Calculated properties

Task: estimate the B3LYP-D4/C-PCM result for intermediate, In-As cleavage in In(OH)2(H2O)-AsH2 by H2O (aq), cluster model of InAs (2 further explicit waters, in pure water, hydrolysis; at this point: with the bond whole and no new group other than water on the metal).
Answer: length of the In–As bond to the leaving group 2.817 angstrom